Calculated properties

With r²SCAN ΔSCF on r²SCAN+rVV10 geometries, we obtain for a C atom (bonded to H, 2 C and Mg; one of 7 alike) of intact adsorbed MgCp2 on dimerized Si(100) (2×1) fully covered by NH2/H pairs, one per dimer, with the NH2 groups in line along one side of the row (coverage 0.85 per nm²) (remark: not checked against measurements; partly dissociated, with a bond stretched by over 18%) a C 1s core-level shift (CLS) referenced to the C atom with H, 2 C and Mg neighbors in an isolated MgCp2 molecule of -2.35 eV, an initial-state part of the C 1s shift (relative to C bonded to H, 2 C and Mg in gaseous MgCp2) of -1.12 eV and a final-state (screening) part of the C 1s shift (relative to C bonded to H, 2 C and Mg in gaseous MgCp2) of -1.23 eV.
Calculations on a C atom (bonded to 2 C and O) of intact adsorbed acetylacetone (enol) on adsorbate-free Ge(100) with buckled Ge-Ge dimers in a p(2×2) arrangement (coverage 0.78 per nm²) with r²SCAN ΔSCF on r²SCAN+rVV10 geometries (remark: not checked against measurements; less sure, as electrons probably drifted into a level that the hole pulls down) yield a shift in carbon 1s binding energy from that of carbon bonded to O and 2 C in gaseous acetylacetone at heavy-atom distances of 1.25, 1.43 and 1.50 Å of -2.52 eV and a final-state (screening) part of the C 1s shift (relative to C bonded to O and 2 C in gaseous Hacac, 1.25, 1.43 and 1.50 Å from its heavy neighbours) of -2.27 eV.
With r²SCAN ΔSCF on r²SCAN+rVV10 geometries, we obtain for a C atom (bonded to 2 H and 2 C; 1.9 Å above the adsorbate-free surface's top heavy atom) of intact adsorbed butanal on 0.25 ML O(hcp)/Ru(0001)-(2×2) (coverage 0.99 per nm²) (remark: not checked against measurements) a core-level C 1s binding-energy shift (relative to C bonded to 2 H and 2 C in gaseous butanal, 1.50 and 1.52 Å from its heavy neighbours, after adding the adsorbate-free surface's work function) of -1.70 eV, an initial-state part of the C 1s shift (relative to C bonded to 2 H and 2 C in gaseous butanal, 1.50 and 1.52 Å from its heavy neighbours, after adding the adsorbate-free surface's work function) of 0.56 eV and a final-state (screening) part of the C 1s shift (relative to C bonded to 2 H and 2 C in gaseous butanal, 1.50 and 1.52 Å from its heavy neighbours, after adding the adsorbate-free surface's work function) of -2.26 eV.
With HSE06 ΔSCF on r²SCAN+rVV10 geometries, we obtain for a C atom (in C4H13N2OZr; bonded to 3 H and N; C-N 1.45 Å) of the adsorbed product of the step O-Zr(NMe2)3* + H2O → O-Zr(NMe2)2(OH)* + HNMe2 (earlier: Zr(NMe2)4 binds at O-H and loses NMe2 as HNMe2) on OH-terminated α-cristobalite SiO2(101) bearing 4.9 single Si–OH groups per square nanometer (coverage 0.61 per nm²) (remark: not checked against measurements; the product may have lower forms) a ΔEb(C 1s) vs. gas-phase Zr[N(CH3)2]4 (C bonded to 3 H and N) of 0.64 eV.
Calculations on a C atom (in C8H8O2Ru; bonded to H, 2 C and Ru; one of 4 alike) of reacted tricarbonyl(1,3-cyclohexadiene)ruthenium (split into C8H8O2Ru (on W) and CO (on W)) on bare W(110) slab (coverage 0.88 per nm²) with PBEsol ΔSCF on r²SCAN+rVV10 geometries (remark: not checked against measurements; other products may be lower) yield a core-level C 1s binding-energy shift (relative to C bonded to H, 2 C and Ru in gaseous Ru(chd)(CO)3, 1.43, 1.51 and 2.22 Å from its heavy neighbours, after adding the adsorbate-free surface's work function) of -1.54 eV.
Calculations on a C atom (bonded to 3 Si at 1.88 Å; 0.0 Å from the defect's centre; 0.4 Å into the amorphous SiO2 from the interface at the Si face (0001) of 4H-SiC) at a C dangling bond (backed by three Si, a C adatom on the hollow site) (charge -1; 0.4 Å into the amorphous SiO2 from the interface at the Si face (0001) of 4H-SiC) in a stack of SiO2 on the polar faces of 4H-SiC (model 3) with HSE06 ΔSCF (remark: atoms' shifts narrowly missed their lab check; one small model of the interface) yield a C 1s chemical shift relative to the same atom in the absence of the defect of -2.01 eV.
With RPBE ΔSCF on r²SCAN+rVV10 geometries, we obtain for a C atom (in CO; bonded to O, and to 3 Rh of the surface; one of 2 alike) of reacted dicobalt hexacarbonyl tert-butylacetylene (split into C10H10Co2O4 (on Rh) and 2 × CO (on Rh)) on bare Rh(111) slab (coverage 1.01 per nm²) (remark: not checked against measurements; other products may be lower) a core-level C 1s binding-energy shift (relative to C bonded to O and Co in gaseous CCTBA, after adding the adsorbate-free surface's work function) of -2.65 eV.
Calculations on a C atom (bonded to 3 H and C) of intact adsorbed acetic acid on monoclinic HfO2 (-111) surface after fluorination (18.3 × 10¹⁴ F atoms/cm²) (coverage 0.76 per nm²) with HSE06 ΔSCF on r²SCAN+rVV10 geometries (remark: not checked against measurements; the surface is metastable, as it has a lower form; a bond of the surface opens) yield a C 1s core-level shift (CLS) from the line of C with bonds to 3 H and to C in gas-phase AcOH of 0.37 eV.
With RPBE ΔSCF on r²SCAN+rVV10 geometries, we obtain for a C atom (in C12H11Mo; bonded to H, 2 C and Mo, and to Mo of the surface; C-C 1.43 to 1.45 Å, C-Mo 2.22 Å, C-surface Mo 2.35 Å) of reacted Mo(C6H6)2 (split into C12H11Mo (on Mo) and H (on Mo)) on bare Mo(110) slab (coverage 0.89 per nm²) (remark: not checked against measurements; other products may be lower) a core-level C 1s binding-energy shift (relative to C bonded to H, 2 C and Mo in gaseous Mo(C6H6)2, after adding the adsorbate-free surface's work function) of -0.76 eV.
Calculations on a C atom (in C5H7O2; bonded to O and 2 C; one of 2 alike) of reacted acetylacetone (enol) (split into C5H7O2 (on Zr) and H (on O)) on hydroxylated monoclinic ZrO2(-111) surface (4.5 bridging OH/nm²) (coverage 0.75 per nm²) with PBEsol ΔSCF on r²SCAN+rVV10 geometries (remark: not checked against measurements; other products may be lower; less sure, as electrons probably drifted into a level that the hole pulls down) yield a shift in carbon 1s binding energy from that of carbon bonded to O and 2 C in gaseous acetylacetone at heavy-atom distances of 1.25, 1.43 and 1.50 Å of -1.21 eV.
Calculations on a C atom (bonded to 2 C and 2 Co) of intact adsorbed dicobalt hexacarbonyl tert-butylacetylene on (2×2)-O_fcc/Ir(111) at θ_O = 0.25 (coverage 0.98 per nm²) with r²SCAN ΔSCF on r²SCAN+rVV10 geometries (remark: not checked against measurements; at best metastable, as a reacted form is lower) yield a core-level C 1s binding-energy shift (relative to C bonded to 2 C and 2 Co in gaseous CCTBA, after adding the adsorbate-free surface's work function) of -0.62 eV, an initial-state part of the C 1s shift (relative to C bonded to 2 C and 2 Co in gaseous CCTBA, after adding the adsorbate-free surface's work function) of 1.36 eV and a final-state (screening) part of the C 1s shift (relative to C bonded to 2 C and 2 Co in gaseous CCTBA, after adding the adsorbate-free surface's work function) of -1.98 eV.
With r²SCAN ΔSCF on r²SCAN+rVV10 geometries, we obtain for a C atom (bonded to 3 H and F) of intact adsorbed CH3F on a-Al2O3 with OH coverage of 7.2 nm⁻² (coverage 0.90 per nm²) (remark: not checked against measurements; one small patch, and a learned potential made the glass; the surface is metastable, as it has a lower form; less sure, as electrons probably drifted into a level that the hole pulls down) a C 1s binding energy shift relative to C bonded to 3 H and F in gas-phase CH3F of -0.34 eV and a final-state (screening) part of the C 1s shift (relative to C bonded to 3 H and F in gaseous CH3F) of -1.16 eV.
Calculations on the complex formed by C on the N site and H in an interstitial position in wurtzite AlN (charge 0, atom: C with 1 H at 1.09 Å and 4 Al at 1.94 to 1.99 Å, part of the defect) with PBEsol ΔSCF on r²SCAN geometries (remark: such values missed their lab check) yield a C 1s XPS chemical shift vs. C on the N site (q = -1) of 2.17 eV.
With HSE06 ΔSCF on r²SCAN+rVV10 geometries, we obtain for a C atom (in C5H9N2, which has no bond to the surface; bonded to H, C and N; one of 2 alike) of reacted 1,3-dimethylimidazol-2-ylidene (turned into C5H9N2 (with H from the slab, with no bond to the surface)) on 4H-SiC(0001) surface with one OH bonded to each topmost Si atom (coverage 1.02 per nm²) (remark: not checked against measurements; an idealized termination; other products may be lower) a core-level C 1s binding-energy shift (relative to C bonded to H, C and N in gaseous IMe) of 1.62 eV.
Calculations on a C atom (bonded to 2 H, C and Si) of intact adsorbed Si(nPr)(OMe)3 on bare Cu(111) slab (coverage 0.67 per nm²) with PBEsol ΔSCF on r²SCAN+rVV10 geometries (remark: not checked against measurements; the hole is probably overscreened in this small cell) yield a core-level C 1s binding-energy shift (relative to C bonded to 2 H, C and Si in gaseous Si(nPr)(OMe)3, after adding the adsorbate-free surface's work function) of -0.03 eV.
With HSE06 ΔSCF on r²SCAN+rVV10 geometries, we obtain for a C atom (bonded to O and 2 C, and to O of the surface) of intact adsorbed hexafluoroacetylacetone (enol) on bare a-InGaZnO4 (coverage 0.86 per nm²) (remark: not checked against measurements; one small patch, and a learned potential made the glass; at best metastable, as a reacted form is lower; a bond of the surface opens) a C 1s core-electron binding energy (CEBE) shift relative to C attached to O and 2 C in hexafluoroacetylacetone vapor, with heavy neighbors 1.31, 1.36 and 1.52 Å away of 0.36 eV.
Calculations on a C atom (in CH5InN; bonded to 3 H and In) of the adsorbed product of the step N-InMe2* + NH3 → N-InMe(NH2)* + CH4 (earlier: InMe3 binds at N-H and loses Me as CH4) on (0001) surface of β-Si3N4 with NH2 and NH coverages of 6.0 and 6.0 nm⁻² (coverage 0.67 per nm²) with PBEsol ΔSCF on r²SCAN+rVV10 geometries (remark: not checked against measurements; the product may have lower forms) yield a ΔEB(C 1s) relative to gas-phase TMIn (C bound to 3 H and In) of -1.64 eV.
With PBEsol ΔSCF on r²SCAN+rVV10 geometries, we obtain for a C atom (bonded to 2 H, C and S) of intact adsorbed EtSH on Si-terminated bare CoSi2(111) surface (outermost trilayer Si-Co-Si) (coverage 0.91 per nm²) (remark: not checked against measurements) a core-level C 1s binding-energy shift (relative to C bonded to 2 H, C and S in gaseous EtSH, after adding the adsorbate-free surface's work function) of -1.49 eV.